{"formula": "CoTe", "sg": "P63/mmc, no. 194", "xc": "DFT-r2SCAN", "plasma frequency [eV]": 2.06, "rms Fermi velocity [×10⁵ m/s]": 3.20, "resistivity times mean free path [×10⁻¹⁶ Ω m²]": 39.6, "lowest plasma frequency [eV]": 1.97, "highest plasma frequency [eV]": 2.24, "resistivity times mean free path along best axis [×10⁻¹⁶ Ω m²]": 32.3}
{"formula": "Ca2NiVO6", "sg": "P21/m, no. 11", "xc": "r2SCAN+U", "energy of formation [eV per atom]": -2.5}
{"formula": "HfZr2Au4Sn4", "sg": "I-42m, no. 121", "xc": "DFT-r2SCAN", "nearest neighbours (Hf–Au) [Å]": 2.71, "nearest neighbours (Au–Sn) [Å]": 2.76, "nearest neighbours (Zr–Au) [Å]": 2.78}
{"formula": "Y4MgGe4", "sg": "Pnma, no. 62", "xc": "DFT-r2SCAN", "mean Bader basin volume (Y) [Å³]": 17.0, "mean Bader basin volume (Mg) [Å³]": 7.3, "mean Bader basin volume (Ge) [Å³]": 32.3}
{"formula": "Sr4Fe3IrO12", "sg": "P4/m, no. 83", "xc": "DFT-r2SCAN", "Curie Weiss temperature [K]": -256}
{"formula": "FrLi(NH2)2", "sg": "P6222, no. 180", "xc": "DFT-r2SCAN", "volume [Å³ per atom]": 13}
{"formula": "Ca2TaPt4Ge3", "sg": "P-4m2, no. 115", "xc": "DFT-r2SCAN", "energy of formation [eV per atom]": -0.8}
{"formula": "Ca10Si6F", "sg": "I-42m, no. 121", "xc": "DFT-r2SCAN", "resistivity times mean free path along worst axis [×10⁻¹⁶ Ω m²]": 89.5, "spin polarisation of current [%]": -84}
{"formula": "barysilite (Pb8MnSi6O21)", "xc": "r2SCAN+U", "mean Bader charge (Pb) [e]": 1.42, "mean Bader charge (Mn) [e]": 1.57, "mean Bader charge (Si) [e]": 3.30, "mean Bader charge (O) [e]": -1.56}
{"formula": "Ca2Zn3Ga4Al", "sg": "P-4m2, no. 115", "xc": "DFT-r2SCAN", "mean interband ε2 from 800 to 2500 nm": 20}
{"formula": "C8H2Ni2O6", "sg": "R-3", "xc": "r2SCAN+rVV10", "nearest neighbours (H–C) [Å]": 1.08, "nearest neighbours (C–O) [Å]": 1.26, "nearest neighbours (C–C) [Å]": 1.39, "nearest neighbours (Ni–O) [Å]": 1.97}
{"formula": "EuPaP2", "sg": "R-3m", "xc": "DFT-r2SCAN", "sizes of spin moments (with spin-orbit coupling, Eu) [μB]": 6.65}
{"formula": "RuCuAl", "sg": "Cmmm, no. 65", "xc": "DFT-r2SCAN", "reflectance (450 nm) [%]": 53, "reflectance (550 nm) [%]": 56, "reflectance (633 nm) [%]": 57, "reflectance (650 nm) [%]": 56}
{"formula": "CsTbCdCl6", "sg": "P312, no. 149", "xc": "r2SCAN+rVV10", "distance to the next valence band [eV]": 0.00}
{"formula": "Pt8In2As", "sg": "P4/mmm, no. 123", "xc": "DFT-r2SCAN", "resistivity times mean free path along worst axis [×10⁻¹⁶ Ω m²]": 24.0}
{"formula": "LiCo2Ge", "sg": "Fm-3m, no. 225", "xc": "DFT-r2SCAN", "nearest neighbours (Co–Ge) [Å]": 2.41, "nearest neighbours (Li–Co) [Å]": 2.41}